Calculated properties

PBEsol, harmonic run on hexagonal Te₂TiZr [P6̄m2], element: Te finished: one-dimensional root mean square displacement of tellurium atoms at 298 K (PBEsol) = 0.068 Å